First-principles data

Within PBEsol ΔSCF on HSE06 geometries, an added P atom (bonded to 3 C at 1.89 to 1.91 Å; 0.6 Å into the 4H-SiC from the interface at the Si face (0001) of 4H-SiC) at a Si dangling bond (backed by three C) with P in place of the Si (charge 0; 0.6 Å into the 4H-SiC from the interface at the Si face (0001) of 4H-SiC) in a stack of SiO2 on the polar planes of SiC (4H polytype) (remark: atoms' shifts narrowly missed their lab check; one small model of the interface) is found to have a P 2p3/2 BE (vs. 4H-SiC VBM, calibrated to one measured line) of 129.08 eV.

Within r2SCAN ΔSCF on r2SCAN+rVV10 geometries, a P atom (bonded to 3 H, and to Ga of the surface) of intact adsorbed PH3 on bare GaN(10-10) (coverage 1.01 per nm²) (remark: its lab check passed, but had no case like this) is found to have a P 2p3/2 BE (vs. E_vac of the adsorbate-free surface, one-point calibration to experiment) of 136.84 eV.

Within r2SCAN ΔSCF on r2SCAN+rVV10 geometries, a P atom (in Cl2P; bonded to 2 Cl, and to O of the surface) of reacted PCl3 (split into Cl2P (on Hf and O) and Cl (on Hf)) on bare monoclinic HfO2(-111) (coverage 0.76 per nm²) (remark: its lab check passed, but had no case like this; other products may be lower) is found to have a P 2p3/2 BE (vs. E_vac of the adsorbate-free surface, one-point calibration to experiment) of 138.58 eV.

Within r2SCAN ΔSCF on r2SCAN+rVV10 geometries, a P atom (in C4H11O3P; bonded to 3 O and C) of reacted BuPO3H2 (bonded to the surface, from which Cl came loose) on (2×1)-reconstructed Si(100) surface with each dimer atom capped by one Cl (θ = 0.42 nm⁻²) (remark: its lab check passed, but had no case like this; other products may be lower) is found to have a P 2p3/2 BE (vs. E_vac of the adsorbate-free surface, one-point calibration to experiment) of 140.17 eV.

A P atom (bonded to 3 H, and to Ga of the surface) of intact adsorbed PH3 on bare In0.5Ga0.5As(110) surface (θ = 0.69 nm⁻²) was studied in HSE06 ΔSCF on r2SCAN+rVV10 geometries (remark: its lab check passed, but had no case like this; the alloy is an ordered stand-in), where its P 2p3/2 BE (vs. E_vac of the adsorbate-free surface, one-point calibration to experiment) equals 136.26 eV.

Within HSE06 ΔSCF on r2SCAN+rVV10 geometries, a surface P atom (bonded to 3 In, and to Mo of the adsorbate; 0.3 Å below the adsorbate-free surface's top heavy atom) beside intact adsorbed MoO2Cl2 on bare InP(110) surface (θ = 0.68 nm⁻²) (remark: its lab check passed, but had no case like this) is found to have a P 2p3/2 BE (vs. E_vac of the adsorbate-free surface, one-point calibration to experiment) of 133.82 eV and a P 2p3/2 CLS relative to the substrate component of 0.48 eV.